{"formula": "NbNiSi", "sg": "#216", "case": "Pt_Ni defect, on 1 of 8 sublattice sites", "xc": "r2SCAN", "density of states within about 0.4 eV of the Fermi level [states/eV per atom]": 0.629}